Simulation summary

compound; symmetry; system; theory; remark; result
4H-carborundum; -; missing Si atom paired with the H interstitial, 4H polytype, charge -2, spin 1/2, on the quasi-cubic site of Si, about C1 symmetry, nucleus: H with 1 C at 1.10 Å, part of the defect, 2.56 Å from the atom with the most spin; r²SCAN on HSE06 geometries; -; "isotropic ¹H hyperfine coupling a 2.35 MHz; axial ¹H hyperfine coupling b (A∥ = a + 2b) 3.97 MHz; net spin on the atom (in its Voronoi cell) 0.018 electrons"
gas-phase dissociation MgCl(OMe) → Mg(OMe) + Cl; -; -; CCSD(T)//ωB97X-D3(BJ); not checked against measurements; bond dissociation energy at 0 K 4.80 eV
Al3Nb (niobium trialuminide); #139; Mg substitutional on Nb, D0₂₂ phase; r²SCAN; "not checked against measurements; may not be converged with the cell's size"; "formation energy relative to that of Mg's most stable site (extreme Al-rich limit, where a native defect costs no energy) 0.00 eV; formation energy relative to that of Mg's most stable site (extreme Nb-rich limit, where a native defect costs no energy) 3.15 eV; formation energy relative to that of Mg's most stable site (chemical potentials midway between their two extremes) 0.96 eV"
regular O atom near the a-HfO2/a-In3GaZn2O8 interface; -; 2.1 Å into the amorphous HfO2 from interface 2, total charge +1, reaction: O-H → H on another O, sought towards the channel's middle; HISS; "one path at one site in one model; not checked against measurements"; reverse barrier 0.55 eV
ZnO (zinc monoxide); #186; intrinsic I_2 fault on the (0001) plane, short-period supercell; HSE06 on r²SCAN geometries; the same calculation in r2SCAN missed its lab check on alloys; fault energy 81.2 mJ/m²
hydroxylated α-cristobalite SiO2(101) (4.9 OH/nm², single silanols); -; etch step (*O)3Si(OH) + H2O(g) + NH3(g) → (*O)2Si(OH)2 + *OH + NH3(g) (H2O breaking the Si-O back bond, with NH3 as the proton's relay), simulation box with 1.63 nm² in-plane area; HSE06-D3(BJ)//r²SCAN+rVV10 with a ωB97M-V cluster correction; not checked against measurements; "co-adsorption energy of both molecules before reaction (negative if bound) -1.23 eV; reaction energy (from the separated reactants to the separated products) 0.24 eV; reaction energy (from the separated reactants to the adsorbed products, before desorption) -0.33 eV"
silicon-doped wurtzite Al0.67Sc0.33N (18.8% of the cation sites) with 6.25% compensating cation vacancies; -; zero pressure, one Al20Sc16Si9N48 SQS; r²SCAN; not checked against measurements; "lattice constant a 3.265 Å; lattice constant c 4.898 Å"
Cu2O(100) with a bridging OH density of 5.6 nm⁻², as a model of the native oxide on Cu; -; "reaction RuCp2 → C10H9Ru* + H* (by C-H scission, and then H2O leaves to the gas, taking the surface's OH with it; RuCp2 = bis(cyclopentadienyl)ruthenium), 1.43 nm² of surface per supercell"; r²SCAN+rVV10; "not checked against measurements; the gaseous product is hardly bound there"; reaction energy (from the separated reactants to the adsorbed products) 0.18 eV